First-principles data

- RbFeReO₅ in No. 12: r2SCAN+U net magnetic moment μ 0.00 μB/atom
- PbNbSe₂ in No. 187: r²SCAN net magnetic moment μ 0.00 μB/atom
- Cs₃Pb₃Bi in No. 2: r²SCAN net magnetic moment μ 0.00 μB/atom
- NaLi₂ScBi₂ in No. 164: r²SCAN net magnetic moment μ 0.00 μB/atom
- FePtO₄ in No. 65: r²SCAN net magnetic moment μ 0.00 μB/atom
- FeZrO₃ in No. 148: r2SCAN+rVV10 net magnetic moment μ 0.80 μB/atom
- Cs₃SbO₄ in No. 215: r²SCAN net magnetic moment μ 0.00 μB/atom
- tetragonal PdS: r²SCAN net magnetic moment μ 0.00 μB/atom
- TiFeCoGe in R-3m: r²SCAN net magnetic moment μ 0.00 μB/atom
- K3Pt3Sb2 in R-3m: r2SCAN+rVV10 net magnetic moment μ 0.00 μB/atom
- LaY3P4 in R-3m: r2SCAN+rVV10 net magnetic moment μ 0.00 μB/atom
- LiAs₂O₃Cl in No. 183: r2SCAN+rVV10 net magnetic moment μ 0.00 μB/atom
- NaAc₂ReO₆ in No. 225: r²SCAN net magnetic moment μ 0.20 μB/atom
- Ag2PbSiSe4 in I222: r2SCAN+rVV10 net magnetic moment μ 0.00 μB/atom
- NaMg₂InTe₄ in No. 121: r2SCAN+rVV10 net magnetic moment μ 0.00 μB/atom
- MgTiO₂ in No. 8: r2SCANh net magnetic moment μ 0.00 μB/atom